Simulation summary

| Compound | Space group | Case | Method | Surface energy per unit area [J m-2] |
|---|---|---|---|---|
| Fe₆Co(110) slab | I4/mmm, tetragonal | slab thickness = 4.0 Å | r²SCAN | 2.59 |